Computed values

silver interstitial in amorphous SiO2, Fermi level at mid-gap; PBEsol on r2SCAN geometries (remark: not checked against measurements; a learned potential made the glass); charge state with the lowest formation energy: 1 e
interstitial Cu atom in organosilicate glass (SiCOH) with a single methyl group per Si, Fermi level at mid-gap; r2SCAN+rVV10 on r2SCAN geometries (remark: not checked against measurements; the glass is a bond-switching model); charge state with the lowest formation energy: 1 e
sodium interstitial in amorphous La2Si2O7, Fermi level at mid-gap; DD-PBE0 on r2SCAN geometries (remark: not checked against measurements; a learned potential made the glass); charge state with the lowest formation energy: 1 e
nickel interstitial in amorphous Si3N4, Fermi level at mid-gap; DD-PBE0 on r2SCAN geometries (remark: not checked against measurements; a learned potential made the glass; the guest binds to a flaw of the glass in some cells); charge state with the lowest formation energy: 1 e
La interstitial in hydrogenated amorphous silicon carbonitride (a-SiCN:H, 39 at.% H), Fermi level at mid-gap; HSE06 on r2SCAN geometries (remark: not checked against measurements; the glass is a bond-switching model); charge state with the lowest formation energy: 1 e
copper interstitial in amorphous Ge2As3Se5, Fermi level at mid-gap; HSE06 on r2SCAN geometries (remark: not checked against measurements; a learned potential made the glass; the guest binds to a flaw of the glass in some cells); charge state with the lowest formation energy: 1 e
interstitially incorporated La in H-containing amorphous SiBCN (8% H), Fermi level at mid-gap; PBEsol on r2SCAN geometries (remark: not checked against measurements; the glass is a bond-switching model; the guest binds to a flaw of the glass in some cells; this method may prefer other sites); charge state with the lowest formation energy: 1 e
Si [Fd-3m], C on an interstitial site at the Frank sessile partial dislocation of interstitial type, Burgers vector 1/3⟨111⟩, line along ⟨110⟩, fault plane (111), core structure: 5/7 ring, with every atom fourfold, one defect per 15.4 Å of line; HSE06 on r2SCAN geometries (remark: not checked against measurements); stable q (core site, EF − EV = Eg/2): 0.00 e; most stable charge state in the bulk with the Fermi level at mid-gap: 0.00 e; charge transition level ε(+1/0) in the bulk, relative to the VBM: 0.32 eV; charge transition level ε(0/-1) in the bulk, relative to the VBM: 1.02 eV